DFT results

formula & system & theory & remark & result \\
\hline
TS1 for aqueous H$_2$O$_2$ oxidation of the Si-Si bond in the silicon cluster Si(SiH$_3$)F$_2$-SiH$_3$ & 6 further explicit waters, etchant at 1 mol/L, multistep oxidation; at this point: Si-O forms and H transfer & B3LYP-D4/C-PCM & - & Si-Si distance (bond to the leaving group) 2.360 Å; magnitude of the imaginary frequency 307 cm-1; Si-O distance (forming bond) 1.983 Å; angle between the forming bond and the bond to the leaving group 86 degrees \\
the second transition state in the aqueous cleavage of the Si-Si bond of SiH(OH)-SiH2 in the ring SiH(OH)(SiH2)5 (a cluster model of amorphous silicon) by OH⁻ & 3 further explicit waters, etchant at 1 mol/L, associative path; at this point: Si-Si breaks & B3LYP-D4/C-PCM & - & Si-Si distance (bond to the leaving group) 3.068 Å; magnitude of the imaginary frequency 50 cm-1 \\
intermediate in the aqueous cleavage of the Si-Si bond of SiH2(SiH3)-SiH3 (a cluster model of silicon) by HF & 1 further explicit water, etchant at 1 mol/L, associative path; at this point: adduct & B3LYP-D4/C-PCM & a structure keeps a stray imaginary mode & Si-Si distance (bond to the leaving group) 2.468 Å; Si-F distance (new bond) 1.799 Å; angle between the new bond and the bond to the leaving group 173 degrees \\
second intermediate in the aqueous cleavage of the Si-Si bond of SiH2F-SiH3 (a cluster model of silicon) by water (helped by NH3) & 3 further explicit waters, etchant at 1 mol/L, associative path; at this point: with the bond broken and a new group on the center & B3LYP-D4/C-PCM & - & Si-Si distance (bond to the leaving group) 4.174 Å; Si-O distance (new bond) 1.623 Å; angle between the new bond and the bond to the leaving group 42 degrees \\